DFT results

With r2SCAN, we obtain for cleavage on the (101) plane of Ti2N (P42/mnm) (anti-rutile-type structure) (remark: this method missed its lab check; r2SCAN probably overstates the clean faces' magnetism; leaves out plastic flow and lattice trapping) a minimum Griffith mode-I fracture toughness over crack-front directions of 1.37 MPa m^0.5 and a maximum Griffith mode-I fracture toughness over crack-front directions of 1.38 MPa m^0.5.
Calculations on (110) cleavage of aluminum nitride (No. 216) with r2SCAN (remark: this method missed its lab check; leaves out plastic flow and lattice trapping) yield a minimum Griffith mode-I fracture toughness over crack-front directions of 1.26 MPa m^0.5 and a maximum Griffith mode-I fracture toughness over crack-front directions of 1.42 MPa m^0.5.
Calculations on cleavage on the (111) plane of Ni3Si (Pm-3m) (L12 structure) with r2SCAN (remark: this method missed its lab check; r2SCAN probably overstates the clean faces' magnetism; leaves out plastic flow and lattice trapping) yield a minimum Griffith mode-I fracture toughness over crack-front directions of 1.22 MPa m^0.5 and a maximum Griffith mode-I fracture toughness over crack-front directions of 1.23 MPa m^0.5.
Calculations on (111) cleavage of iron monoaluminide (No. 221) with r2SCAN (remark: this method missed its lab check; a lower, probably false magnetic state was set aside; leaves out plastic flow and lattice trapping) yield a minimum Griffith mode-I fracture toughness over crack-front directions of 1.35 MPa m^0.5 and a maximum Griffith mode-I fracture toughness over crack-front directions of 1.37 MPa m^0.5.
With r2SCAN, we obtain for (0001) cleavage of platinum cobalt oxide (No. 166) (delafossite structure) (remark: this method missed its lab check; r2SCAN probably overstates the clean faces' magnetism; leaves out plastic flow and lattice trapping) a critical mode-I stress intensity factor from the Griffith criterion of 1.37 MPa m^0.5.